Calculated properties

Boltzmann equation in r2SCAN predicts that CaTm2S4 in Pnma has a share of the lattice thermal conductivity that is tunnelling between modes at 300 K by the Boltzmann equation in r2SCAN of 5 %, a mean lattice thermal conductivity at 300 K by the Boltzmann equation in r2SCAN of 3.63 W/(m K), a ratio of the lattice thermal conductivity in r2SCAN at 300 K in the best direction to that in the worst of 2.1, a lattice thermal conductivity in r2SCAN at 300 K in the worst direction of 2.58 W/(m K) and a mean width of the phonons, as a share of their frequency, in r2SCAN at 300 K of 1.8 %.

DFT-r2SCAN gives vysotskite (PdS) in P42/m a share of the lattice thermal conductivity that is tunnelling between modes at 300 K by the Boltzmann equation in r2SCAN of 1 %, a ratio of the best direction's lattice thermal conductivity to the worst's at 300 K by the Boltzmann equation in r2SCAN of 1.32, a lattice thermal conductivity in its worst direction at 300 K by the Boltzmann equation in r2SCAN of 18.01 W/(m K), a mean width of the phonons, as a share of their frequency, at 300 K by the Boltzmann equation in r2SCAN of 0.3 %, a lattice thermal conductivity in its best direction at 300 K by the Boltzmann equation in r2SCAN of 23.80 W/(m K) and a free path beyond which half of the heat is carried at 300 K by the Boltzmann equation in r2SCAN of 150.1 nm.

Boltzmann equation in r2SCAN gives LuAsO4 in I41/amd a share of the lattice thermal conductivity that is tunnelling between modes at 300 K by the Boltzmann equation in r2SCAN of 3 %, a mean lattice thermal conductivity in r2SCAN at 300 K of 10.6 W/(m K), a ratio of the best direction's lattice thermal conductivity to the worst's at 300 K by the Boltzmann equation in r2SCAN of 1.28, a lattice thermal conductivity in its worst direction at 300 K by the Boltzmann equation in r2SCAN of 9.73 W/(m K) and a mean width of the phonons, as a share of their frequency, at 300 K by the Boltzmann equation in r2SCAN of 1.4 %.

Boltzmann equation in r2SCAN gives LiAsF6 in R-3 a share of the lattice thermal conductivity that is tunnelling between modes at 300 K by the Boltzmann equation in r2SCAN of 17 % and a mean lattice thermal conductivity at 300 K by the Boltzmann equation in r2SCAN of 1.93 W/(m K).

Boltzmann equation in r2SCAN gives LBO (LiB3O5) a share of the lattice thermal conductivity that is tunnelling between modes at 300 K by the Boltzmann equation in r2SCAN of 10 %, a mean lattice thermal conductivity in r2SCAN at 300 K of 5.72 W/(m K), a ratio of the best direction's lattice thermal conductivity to the worst's at 300 K by the Boltzmann equation in r2SCAN of 1.44, a lattice thermal conductivity in its worst direction at 300 K by the Boltzmann equation in r2SCAN of 4.91 W/(m K) and a mean width of the phonons, as a share of their frequency, at 300 K by the Boltzmann equation in r2SCAN of 1.6 %. Experiment gives it a thermal conductivity of 3.5 W/(m K) (single crystal).

DFT-r2SCAN gives arsenopyrite-type FeAsTe a share of the lattice thermal conductivity that is tunnelling between modes at 300 K by the Boltzmann equation in r2SCAN of 1 %, a ratio of the best direction's lattice thermal conductivity to the worst's at 300 K by the Boltzmann equation in r2SCAN of 1.29, a lattice thermal conductivity in its worst direction at 300 K by the Boltzmann equation in r2SCAN of 15.15 W/(m K), a mean width of the phonons, as a share of their frequency, at 300 K by the Boltzmann equation in r2SCAN of 0.3 %, a lattice thermal conductivity in its best direction at 300 K by the Boltzmann equation in r2SCAN of 19.61 W/(m K) and a free path beyond which half of the heat is carried at 300 K by the Boltzmann equation in r2SCAN of 94.1 nm.

Boltzmann equation in r2SCAN gives HoInO3 in P63cm a share of the lattice thermal conductivity that is tunnelling between modes at 300 K by the Boltzmann equation in r2SCAN of 5 %, a mean lattice thermal conductivity at 300 K by the Boltzmann equation in r2SCAN of 11.14 W/(m K), a ratio of the lattice thermal conductivity in r2SCAN at 300 K in the best direction to that in the worst of 1.1, a lattice thermal conductivity in r2SCAN at 300 K in the worst direction of 10.66 W/(m K) and a mean width of the phonons, as a share of their frequency, in r2SCAN at 300 K of 1.8 %.

DFT-r2SCAN gives La2O2CN2 in P-3m1 (temperature: 300) a share of the lattice thermal conductivity that is tunnelling between modes at 300 K by the Boltzmann equation in r2SCAN of 4 % and a share of the heat-carrying phonons' scattering that is by four-phonon collisions at 300 K by the Boltzmann equation in r2SCAN of 17 %.

Boltzmann equation in r2SCAN predicts that chlorosodalite (Al3Na4Si3O12Cl) has a share of the lattice thermal conductivity that is tunnelling between modes at 300 K by the Boltzmann equation in r2SCAN of 13 %, a mean lattice thermal conductivity in r2SCAN at 300 K of 4.64 W/(m K), a ratio of the best direction's lattice thermal conductivity to the worst's at 300 K by the Boltzmann equation in r2SCAN of 1.00, a lattice thermal conductivity in its worst direction at 300 K by the Boltzmann equation in r2SCAN of 4.64 W/(m K) and a mean width of the phonons, as a share of their frequency, at 300 K by the Boltzmann equation in r2SCAN of 2.4 %. As measured, it has a thermal conductivity of 2.51 W/(m K) (sodalite, 298 K).

Boltzmann equation in r2SCAN gives β-VO(PO4) in Pnma a share of the lattice thermal conductivity that is tunnelling between modes at 300 K by the Boltzmann equation in r2SCAN of 9 %, a mean lattice thermal conductivity at 300 K by the Boltzmann equation in r2SCAN of 5.33 W/(m K), a ratio of the lattice thermal conductivity in r2SCAN at 300 K in the best direction to that in the worst of 3.0, a lattice thermal conductivity in r2SCAN at 300 K in the worst direction of 3.15 W/(m K) and a mean width of the phonons, as a share of their frequency, in r2SCAN at 300 K of 1.8 %.

DFT-r2SCAN gives Rh2PtSrO6 in C2/c a share of the lattice thermal conductivity that is tunnelling between modes at 300 K by the Boltzmann equation in r2SCAN of 3 %, a ratio of the lattice thermal conductivity in r2SCAN at 300 K in the best direction to that in the worst of 7.8, a lattice thermal conductivity in r2SCAN at 300 K in the worst direction of 3.12 W/(m K), a mean width of the phonons, as a share of their frequency, in r2SCAN at 300 K of 0.6 %, a lattice thermal conductivity in its best direction at 300 K by the Boltzmann equation in r2SCAN of 24.48 W/(m K) and a free path beyond which half of the heat is carried at 300 K by the Boltzmann equation in r2SCAN of 35.7 nm.

DFT-r2SCAN predicts that Ta3N5 in Cmcm has a share of the lattice thermal conductivity that is tunnelling between modes at 300 K by the Boltzmann equation in r2SCAN of 3 %, a ratio of the best direction's lattice thermal conductivity to the worst's at 300 K by the Boltzmann equation in r2SCAN of 1.50, a lattice thermal conductivity in its worst direction at 300 K by the Boltzmann equation in r2SCAN of 10.98 W/(m K), a mean width of the phonons, as a share of their frequency, at 300 K by the Boltzmann equation in r2SCAN of 1.9 %, a lattice thermal conductivity in its best direction at 300 K by the Boltzmann equation in r2SCAN of 16.51 W/(m K) and a free path beyond which half of the heat is carried at 300 K by the Boltzmann equation in r2SCAN of 78.5 nm.

Boltzmann equation in r2SCAN gives soluble anhydrite (CaSO4) in P6222 a share of the lattice thermal conductivity that is tunnelling between modes at 300 K by the Boltzmann equation in r2SCAN of 16 %, a mean lattice thermal conductivity in r2SCAN at 300 K of 2.71 W/(m K), a ratio of the best direction's lattice thermal conductivity to the worst's at 300 K by the Boltzmann equation in r2SCAN of 1.51, a lattice thermal conductivity in its worst direction at 300 K by the Boltzmann equation in r2SCAN of 2.32 W/(m K) and a mean width of the phonons, as a share of their frequency, at 300 K by the Boltzmann equation in r2SCAN of 3.0 %. In experiments on CaSO4 (anhydrite, Cmcm), the thermal conductivity is 5.1 W/(m K).

Boltzmann equation in r2SCAN gives melilite-type Be2La2GeO7 a share of the lattice thermal conductivity that is tunnelling between modes at 300 K by the Boltzmann equation in r2SCAN of 6 %, a mean lattice thermal conductivity at 300 K by the Boltzmann equation in r2SCAN of 6.86 W/(m K), a ratio of the best direction's lattice thermal conductivity to the worst's at 300 K by the Boltzmann equation in r2SCAN of 1.07, a lattice thermal conductivity in its worst direction at 300 K by the Boltzmann equation in r2SCAN of 6.70 W/(m K), a mean width of the phonons, as a share of their frequency, at 300 K by the Boltzmann equation in r2SCAN of 2.0 % and a lattice thermal conductivity in r2SCAN at 300 K in grains of 20 nm of 2.2 W/(m K).

Boltzmann equation in r2SCAN gives HfTiO4 in C2/c a share of the lattice thermal conductivity that is tunnelling between modes at 300 K by the Boltzmann equation in r2SCAN of 8 %, a mean lattice thermal conductivity in r2SCAN at 300 K of 6.59 W/(m K), a ratio of the best direction's lattice thermal conductivity to the worst's at 300 K by the Boltzmann equation in r2SCAN of 1.42, a lattice thermal conductivity in its worst direction at 300 K by the Boltzmann equation in r2SCAN of 5.50 W/(m K) and a mean width of the phonons, as a share of their frequency, in r2SCAN at 300 K of 2.4 %.

Boltzmann equation in r2SCAN predicts that Sm2OSeF2 in P63/m has a share of the lattice thermal conductivity that is tunnelling between modes at 300 K by the Boltzmann equation in r2SCAN of 10 %, a mean lattice thermal conductivity at 300 K by the Boltzmann equation in r2SCAN of 3.53 W/(m K), a ratio of the lattice thermal conductivity in r2SCAN at 300 K in the best direction to that in the worst of 3.0, a lattice thermal conductivity in r2SCAN at 300 K in the worst direction of 2.10 W/(m K) and a mean width of the phonons, as a share of their frequency, in r2SCAN at 300 K of 1.6 %.

DFT-r2SCAN gives Li2Ti2O5 in Ccc2 a share of the lattice thermal conductivity that is tunnelling between modes at 300 K by the Boltzmann equation in r2SCAN of 9 %, a ratio of the best direction's lattice thermal conductivity to the worst's at 300 K by the Boltzmann equation in r2SCAN of 1.35, a lattice thermal conductivity in its worst direction at 300 K by the Boltzmann equation in r2SCAN of 4.55 W/(m K), a mean width of the phonons, as a share of their frequency, at 300 K by the Boltzmann equation in r2SCAN of 2.3 %, a lattice thermal conductivity in its best direction at 300 K by the Boltzmann equation in r2SCAN of 6.14 W/(m K) and a free path beyond which half of the heat is carried at 300 K by the Boltzmann equation in r2SCAN of 37.1 nm.

Boltzmann equation in r2SCAN gives UTm6O12 in R-3 a share of the lattice thermal conductivity that is tunnelling between modes at 300 K by the Boltzmann equation in r2SCAN of 9 %, a mean lattice thermal conductivity in r2SCAN at 300 K of 5.16 W/(m K), a ratio of the best direction's lattice thermal conductivity to the worst's at 300 K by the Boltzmann equation in r2SCAN of 1.35, a lattice thermal conductivity in its worst direction at 300 K by the Boltzmann equation in r2SCAN of 4.62 W/(m K) and a mean width of the phonons, as a share of their frequency, in r2SCAN at 300 K of 2.0 %.